Simulation summary

formula, space group, system, theory, remark, result
cubic Ca3SiO, Pm-3m, "(110) surface, top layer a half-occupied layer of Ca, then CaSiO", r²SCAN, "The ionisation energy lies outside the usual range, so it may be wrong", energy separation of unfilled surface states below the conduction-band bottom 0.17 eV; mean tensile surface stress (τ_11 + τ_22)/2 0.6 N/m
orthorhombic In2Te3, Imm2, "(010) surface, top layer In, then Te", r2SCAN+rVV10, -, mean tensile surface stress (τ_11 + τ_22)/2 0.4 N/m
monoclinic NbSnF7, P21/m, -, r2SCAN+rVV10, -, IE (monolayer) 7.58 eV; 1L electron affinity 3.59 eV; layer thickness d (between outermost atomic centres) 3.89 Å; bulk layer spacing d 4.87 Å; minimum interatomic separation between neighbouring layers 2.73 Å
monoclinic Ga2CaO4, -, "Li_Ca, site multiplicity 4, Wyckoff letter e, coordinates 0.46 0.24 0.15", r2SCAN with HSE06 band edges, -, "zero-phonon energy for electron capture at a centre of charge 0 3.63 eV; lattice reorganization energy λ (e⁻ capture, initial q = 0) 1.77 eV; average vibrational quantum for electron capture by a centre of charge 0 52 meV; Huang–Rhys factor (lower bound) for electron capture in the 0 charge state 34.3; classical barrier for electron capture by multiphonon emission at a center of charge 0 0.49 eV; luminescence peak if a centre of charge 0 captures an electron radiatively 1.86 eV"
orthorhombic ordered Sn0.75Ge0.25O2, Immm, "(001) surface, top layer 2 O, then Sn3GeO4", r²SCAN, -, outward relaxation of surface O atoms relative to the slab center 0.04 Å
CrB4, Pnnm, dilute Te solute, r²SCAN, it replaces B; with a chemical potential of -0.15 eV for the replaced atom, enthalpy of dissolution of the solute from its elemental form 7.51 eV
Cd3Zn2TeSe4, Imm2, "(010) surface, ending in CdSe over Zn, from the bulk band edges", r2SCAN+rVV10, -, EA 4.56 eV
hexagonal Al3ScC3, P63/mmc, "Zr_Sc, defect formation energy minimized over growth conditions", r2SCAN with HSE06 band edges, -, "formation energy (charge +1, Fermi level at VBM) -0.59 eV; formation energy (charge 0, Fermi level at VBM) 0.15 eV; formation energy (charge -1, Fermi level at VBM) 1.07 eV; formation energy (charge -2, Fermi level at VBM) 2.08 eV; formation energy (charge -3, Fermi level at VBM) 3.22 eV"
monoclinic TiAl4O8, C2/m, "(71-1) surface, top layer AlO2 (out of TiAl4O8), then Al3TiO6 (out of TiAl4O8) and TiAl4O8, from the bulk band edges", r²SCAN, -, EA 4.84 eV
Ca3IrO6, P21/c, "(001) surface, ending in O over O and CaIr, from the bulk band edges", r²SCAN, -, ionisation energy 5.13 eV
triclinic C22H24O16Sm2, P-1, -, r2SCAN+rVV10, 4f levels left out, distance to the convex hull 113 meV per atom; calculated density 2.26 g cm⁻³
trigonal ZnMg2P2, P3m1, Al_Zn, HSE, -, (+/0) CTL above the VBM 1.65 eV; (+/0) CTL below the CBM 0.00 eV
monoclinic Bi2Se3O10, C2/c, "(110) surface, top layer O, then a half-occupied layer of O and Se", r²SCAN, -, outward relaxation of surface O atoms relative to the slab center -0.28 Å
Mg6Bi2PN, Fm-3m, "(100) surface, ending in half a plane of Bi over Mg, from the bulk band edges", r²SCAN, -, EA 3.43 eV
β-Ga2O3, C2/m, Sn_Ga–Ge_Ga pair, HSE, -, binding energy of the complex (energy cost of separating the pair) for (Ge_Ga–Sn_Ga)^•• formed from Ge_Ga^• + Sn_Ga^• -0.37 eV
tetragonal Sr3Te2S, I4/mmm, "Te_S, defect formation energy minimized over growth conditions", r2SCAN+rVV10 with HSE06 band edges, "Its formation energy is below zero at every Fermi level, so either the crystal takes up this defect in bulk, or a competing phase that would limit it isn't listed", "formation energy (charge +2, Fermi level at VBM) 0.51 eV; formation energy (charge 0, Fermi level at VBM) -0.35 eV"